Calculated properties

[MS0] AgMn2GaTe4 (I-42m): directionally averaged hole effective mass (harmonic mean) = 0.668 mₑ, maximum spin magnetic moment on a single atom = 4.329 μB